Calculated properties

formula  system  theory  remark  change in the barrier to electrons at the gate electrode (positive when the effective work function goes up) [eV]
interstitial B in a stack of orthorhombic Hf0.5Zr0.5O2 between TiN(111) electrodes with 5.6 more O per nm²  N = 6.3×10¹³ cm⁻², 1.6 Å from the electrode's outermost plane at interface 1  LAK  one site in one model; the defect moves or rebonds away from this site; another form of the defect shifts it differently; the oxide holds a little charge at the Fermi level; only its sign was checked against measurements  0.13
substitutional La_Hf in the a-HfO₂-based stack between TiN(001) electrodes, O excess 5.2 nm⁻²  at interface 1, 2.9 Å away from the last atomic plane of the electrode, bonded to 1×N and 7×O, 8.6×10¹³ cm⁻²  DFT-HSE06  one site in one model; includes a wider rearrangement of the stack; only its sign was checked against measurements  -0.17
N site occupied by O in a stack of amorphous ZrO₂ between two TiN(001) contacts with an extra 5.2 O per nm²  at a depth of 4.3 Å into the electrode from interface 1, bonded to 6 Ti, 8.6×10¹³ cm⁻²  DFT-PBEsol  one site in one model; only its sign was checked against measurements  -0.01
La on Hf's site in a stack of monoclinic HfO₂(010) between W(110) electrodes  interface 1, 2.6 Å from the electrode's outermost plane, site with 5 O neighbours, 9.4×10¹³ per cm²  LAK  one site in one model; only its sign was checked against measurements  0.06
C on O's site in a stack of amorphous HfO₂ between TaN(001) electrodes with 4.8 more O per nm²  at interface 1, 2.0 Å away from the last atomic plane of the electrode, bonded to 2×Hf and 1×Ta, 8.0×10¹³ cm⁻²  DFT-HSE06  one site in one model; only its sign was checked against measurements  0.07